Simulation summary

With RPBE on r2SCAN geometries, we obtain for yttrium diffusion via vacancies in scandium trialuminide (Al3Sc) (Pm-3m) (from substitutional Y on the Al sublattice plus an Al vacancy, the most stable pair having Y on an Sc site) (remark: not checked against measurements; the host rearranges differently round the pair and the lone vacancy) a solute-vacancy binding energy (positive if they attract) of 0.71 eV.
Calculations on tantalum diffusion via vacancies in gold dialuminide (AuAl2) (Fm-3m) (occupying the Al lattice site, associated with a missing Al atom) with PBEsol on r2SCAN geometries (remark: not checked against measurements) yield a solute-vacancy binding energy (positive if they attract) of 0.36 eV.
With r2SCAN, we obtain for lanthanum diffusion via vacancies in cobalt disilicide (CoSi2) (Fm-3m) (occupying the Si lattice site, associated with a missing Si atom) (remark: not checked against measurements; a structure wasn't relaxed in its final electronic state; the host rearranges differently round the pair and the lone vacancy) a solute-vacancy binding energy (positive if they attract) of 4.35 eV.
With optB86b-vdW on r2SCAN geometries, we obtain for magnesium diffusion via vacancies in platinum dialuminide (PtAl2) (Fm-3m) (occupying the Al lattice site, associated with a missing Al atom) (remark: not checked against measurements) a solute-vacancy binding energy (positive if they attract) of 0.07 eV.
Calculations on lanthanum diffusion via vacancies in pentatitanium trisilicide (Ti5Si3) (P6_3/mcm) (occupying the Ti lattice site, associated with a missing Ti atom) with optB86b-vdW on r2SCAN geometries (remark: not checked against measurements) yield a solute-vacancy binding energy (positive if they attract) of 0.58 eV.
With PBEsol on r2SCAN geometries, we obtain for rhodium diffusion via vacancies in tungsten monocarbide (WC) (P-6m2) (occupying the C lattice site, associated with a missing C atom) (remark: not checked against measurements; the host rearranges differently round the pair and the lone vacancy) a solute-vacancy binding energy (positive if they attract) of 1.16 eV.
With r2SCAN, we obtain for beryllium diffusion via vacancies in divanadium nitride (V2N) (P-31m) (occupying the V lattice site, associated with a missing V atom) (remark: not checked against measurements; a structure wasn't relaxed in its final electronic state) a solute-vacancy binding energy (positive if they attract) of 0.41 eV.
With PBEsol on r2SCAN geometries, we obtain for cobalt diffusion via vacancies in titanium disilicide (TiSi2) (Fddd) (starting from an Co_Si–V_Si pair, whose minimum-energy arrangement puts Co on the Ti sublattice, with a < b < c) (remark: not checked against measurements; the host rearranges differently round the pair and the lone vacancy) a solute-vacancy binding energy (positive if they attract) of 0.93 eV.
Calculations on platinum diffusion via vacancies in niobium diboride (NbB2) (P6/mmm) (occupying the Nb lattice site, associated with a missing Nb atom) with optB86b-vdW on r2SCAN geometries (remark: not checked against measurements) yield a solute-vacancy binding energy (positive if they attract) of 0.50 eV.
Calculations on silver diffusion via vacancies in vanadium aluminium carbide (V2AlC) (P6_3/mmc) (occupying the Al lattice site, associated with a missing Al atom) with RPBE on r2SCAN geometries (remark: not checked against measurements) yield a solute-vacancy binding energy (positive if they attract) of -0.07 eV.
With r2SCAN, we obtain for platinum diffusion via vacancies in AlOs (Pm-3m) (occupying the Al lattice site, associated with a missing Al atom) (remark: not checked against measurements; a lower, disordered structure isn't counted; in the lowest pair an atom of Os has filled the Al vacancy and left its own site empty) a solute-vacancy binding energy (positive if they attract) of 0.66 eV.
Calculations on gold diffusion via vacancies in AlIr (Pm-3m) (occupying the Al lattice site, associated with a missing Al atom) with optB86b-vdW on r2SCAN geometries (remark: not checked against measurements; may not be converged with the cell's size) yield a solute-vacancy binding energy (positive if they attract) of -0.21 eV.